GaAs (110) grown on SrMg₂N₂ (0001) / r2SCAN+rVV10 / ideal work of separation 0.639 J/m² / shortest film–substrate distance 1.90 Å / interface dipole potential step ΔV 1.07 eV
LaS (100) grown on CuAl₂ (110), fit 2 / r2SCAN+rVV10 / ideal work of separation 1.64 J/m² / shortest film–substrate distance 2.47 Å / Φ(LaS) − Φ(CuAl₂) -2.44 eV